Calculated properties

Formula, Space group, Method, Remark, Formation energy [eV/atom]
As6 Bi1 Mg12 P1, "R-3m, no. 166", PBEsol, -, -0.39
Pt2GeSi, Pmma, PET-MAD-S 1.6 (machine-learned potential), -, -0.42
Ge1 Li4 O1 S3, "Cmc21, no. 36", SevenNet-0+D3(BJ) (machine-learned potential), -, -1.34
Ga6P3Sb2As, C2, PET-OMAD-S (machine-learned potential), -, -0.25
InGaSe2, Pmn21, PBE+D3, doubtful: it includes the strain energy of another functional's geometry, -0.57
Hf1 N3 Zr2, "P-3m1, no. 164", PBEsol, -, -1.98
Nb1 Si4 Ti1, "Amm2, no. 38", RPBE, doubtful: it includes the strain energy of another functional's geometry, -0.44
V4Co2Ni2SiGe3, Fmm2, BLYP, doubtful: it includes the strain energy of another functional's geometry, -0.26